1. cubic Sr4In6O12Te (I-43m, no. 217): PBEsol (remark: doubtful) directionally averaged hole effective mass (harmonic mean) 9.241 mₑ
2. tetragonal MgAgAuGeS4 (I-4, no. 82): PBEsol directionally averaged hole effective mass (harmonic mean) 0.426 mₑ, highest Γ-point phonon frequency of the simulation cell 361.0 cm^-1
3. monoclinic ordered Rb1.25Na0.75S (Pm, no. 6): PBEsol directionally averaged hole effective mass (harmonic mean) 2.249 mₑ, G_VRH 9.62 GPa, polycrystalline Young's modulus (Hill) 24.98 GPa, Poisson's ratio (Hill) 0.298, vL (polycrystal) 3.399 km/s
4. tetragonal cesium calcium magnesium arsenide Cs2CaMgAs2 (P-4m2, no. 115): PBEsol (remark: doubtful) directionally averaged hole effective mass (harmonic mean) 1.635 mₑ
5. tetragonal ordered Cd0.25Hg0.25Zn0.5S (I-4, no. 82): LDA directionally averaged hole effective mass (harmonic mean) 0.266 mₑ
6. BeCdZn2S4 (R3m): TPSS directionally averaged hole effective mass (harmonic mean) 0.553 mₑ
7. cubic intermetallic VIrSn (F-43m, no. 216): r2SCAN directionally averaged hole effective mass (harmonic mean) 0.887 mₑ
8. triclinic Al7P4Sb2As (P1, no. 1): r2SCAN directionally averaged hole effective mass (harmonic mean) 0.389 mₑ, highest Γ-point phonon frequency of the simulation cell 424.2 cm^-1, E_mix (ref. Al7P4Sb3 and Al7P4As3, both R3) 5.619 meV/atom
9. AlPOS3 (P1): PBEsol (remark: doubtful: two programs disagree under PBEsol) directionally averaged hole effective mass (harmonic mean) 1.383 mₑ
10. rhombohedral ordered Hf0.5Zr0.5RhP (R3m, no. 160): PBEsol directionally averaged hole effective mass (harmonic mean) 0.354 mₑ, G_VRH 61.31 GPa, polycrystalline Young's modulus (Hill) 164.9 GPa, c11 268.3 GPa, c12 137.1 GPa
11. Pb2SrHf2O7 (I4/mmm): rev-vdW-DF2 directionally averaged hole effective mass (harmonic mean) 1.153 mₑ
12. orthorhombic strontium tin oxide Sr3Sn2O7 (Cmmm, no. 65): AM05 directionally averaged hole effective mass (harmonic mean) 1.107 mₑ